Computed values

Crystal & System & Method & Remark & Defect-induced initial-state ΔE$_B$(In 3d) for one atom at a distance of 3.1 Å from the defect center [eV] & Defect-induced initial-state ΔE$_B$(O 1s) for one atom at a distance of 3.3 Å from the defect center [eV] & Defect-induced initial-state ΔE$_B$(O 1s) for one atom at a distance of 3.5 Å from the defect center [eV] & Defect-induced initial-state ΔE$_B$(In 3d) for one atom at a distance of 3.6 Å from the defect center [eV] & Defect-induced initial-state ΔE$_B$(O 1s) for one atom at a distance of 3.8 Å from the defect center [eV] & Defect-induced initial-state ΔE$_B$(In 3d) for one atom at a distance of 3.8 Å from the defect center [eV] \\
\hline
amorphous In$_2$O$_3$ with an amorphous HfO$_2$ overlayer & Al on In's site with added H (charge +3; 4.1 Å into the amorphous In2O3 from the interface; nearest its centre are O at 1.1 Å, Al at 1.6 Å and H at 1.6 Å) in a stack & PBEsol on HSE06 geometries & atoms' shifts narrowly missed their lab check; one small model of the interface; includes a wider rearrangement of the stack & 0.48 & 0.30 & 0.31 & 0.48 & 0.37 & 0.41 \\